Within PBEsol, V substituting for Si in NiSi2 (Fm-3m) (6.25% V) is found to have a DOS within ~0.4 eV of EF of 0.403 states/eV per atom.

A neutral O interstitial in Y3Zn (P4/mmm, No. 123) (32-atom cell) was studied in vdW-DF2, where its DOS within ~0.4 eV of EF equals 1.243 states/eV per atom.

PtAg2Cu3 (Pmmm) was studied in PBEsol, where its DOS within ~0.4 eV of EF equals 0.354 states/eV per atom.

Within LDA, a neutral Pt interstitial in IrPtGe (F-43m) (24-atom cell) is found to have a DOS within ~0.4 eV of EF of 0.337 states/eV per atom.

Within HISS+SOC, Al2RhZr (P4/mmm, No. 123) is found to have a DOS within ~0.4 eV of EF of 0.424 states/eV per atom.

Within BEEF-vdW, Cd substituting for In (8-fold site) in La3Zn8In3 (C2/m) (1 in 6) is found to have a DOS within ~0.4 eV of EF of 0.560 states/eV per atom.

Within HSE06, substitutional Sn on the Al site (site 1 of 5) in Al5Ru8Ti3 (I4mm, No. 107) (1 in 10) is found to have a DOS within ~0.4 eV of EF of 0.455 states/eV per atom.

Within r²SCAN+rVV10, substitutional Co on the Al site in AlInTe3 (R3m, No. 160) (1 in 7) (remark: doubtful: the result may have an error that comes from the set-up or the analysis) is found to have a DOS within ~0.4 eV of EF of 0.072 states/eV per atom.